According to HSEsol, beta-mercury(II) sulfide (space group F-43m) has a ΔH_f of -0.27 eV per atom. Measurements on it find a formation enthalpy of -53.6 kJ/mol, or -0.278 eV/atom (metacinnabar, 298 K). According to DFT (r2SCAN), MgRh2Ga (space group P63/mmc) has a ΔH_f of -0.46 eV per atom. At the DFT (r2SCAN) level, Al2La9BaN8 (space group P4mm) shows a ΔH_f of -1.27 eV per atom. According to r2SCAN+rVV10, Mg4Y4ON2Se5BrF (space group P-1) has a ΔH_f of -2.17 eV per atom. At the HSEsol level, Nb3Pb2AgO10 (space group Cm) shows a ΔH_f of -2.16 eV per atom. According to hybrid DFT (HSE06), InAs3O6 (space group P-1) has a ΔH_f of -1.23 eV per atom. According to DFT (r2SCAN), VNb2S4 (space group P2_1/m) has a ΔH_f of -1.29 eV per atom. According to DFT (r2SCAN), Zr2CaLi2N4 (space group R-3m) has a ΔH_f of -1.51 eV per atom. At the r2SCAN+rVV10 level, Al3MgC2N (space group P6_3/mmc) shows a ΔH_f of -0.55 eV per atom. At the DFT (r2SCAN) level, Ti4Li2O9 (space group P-3c1) shows a ΔH_f of -3.11 eV per atom. According to DFT (r2SCAN), Ac3AlO6 (space group Cmc21) has a ΔH_f of -3.57 eV per atom. At the DFT (r2SCAN) level, Mg9CaSi10As20 (space group C2) shows a ΔH_f of -0.43 eV per atom. At the DFT (r2SCAN) level, LiSr2Mg2AlN4 (space group P21/c) shows a ΔH_f of -0.97 eV per atom. According to r2SCAN+rVV10, Cd6Si2As5I5 (space group C2) has a ΔH_f of -0.39 eV per atom. At the DFT (r2SCAN) level, CoMnTi2 (space group Fm-3m) shows a ΔH_f of -0.27 eV per atom. According to r2SCAN+U, V3HfSr4O12 (space group Im-3m) has a ΔH_f of -3.12 eV per atom.